{"compound": "wurtzite ZnO", "space_group": "P6₃mc", "system": "nitrogen-vacancy pair (NO–VZn), charge +1, spin 1, about C1 symmetry, nucleus: Zn with 3 O at 1.92 to 1.95 Å and 1 N at 2.14 Å, 2.14 Å from the atom with the most spin", "method": "PBEsol on HSE06 geometries", "remark": "the isotropic part lacks core polarization", "a_iso(⁶⁷Zn) [MHz]": 23.7, "axial hyperfine parameter b(⁶⁷Zn) (where A∥ = a + 2b) [MHz]": 3.55}
{"compound": "ZnGaInO₄", "space_group": "P2/m", "system": "fluorine-lithium pair (FO–LiZn), Ga and Zn ordered in rows, charge +1, spin 1/2, on the O site with 3 In and 1 Zn at a mean 2.12 Å, about Cs symmetry, nucleus: Zn with 4 O at 1.93 to 1.98 Å, 2.53 Å from the atom with the most spin", "method": "DD-PBE0 on HSE06 geometries", "remark": "the isotropic part lacks core polarization", "a_iso(⁶⁷Zn) [MHz]": -18.0, "axial hyperfine parameter b(⁶⁷Zn) (where A∥ = a + 2b) [MHz]": 2.20}